Calculated properties

We ran DFT-r2SCAN on hexagonal CaPd2Ga intermetallic [P63/mmc] and found that its calculated E_gap is 0.00 eV.